Computed values

WC gives CrCu4 (I4/m) a density of electronic states g(E) within roughly 0.2 eV on either side of the Fermi level of 0.564 states/eV per atom, a degree of spin polarisation around EF of 34.72 % and a maximum local spin moment of 2.951 μB.
PBE0@PBE predicts that O6Sr3W (Fm-3m) (at 3 gigapascals) has a computed direct band gap of 5.364 eV.
DFT (r2SCAN) predicts that Au4Ba3In2 (C2/m) has a mean atomic volume of 30 Å³/atom.
DFT (PBEsol) predicts that CGaTa2 (R-3m) has a bulk modulus of 198 GPa.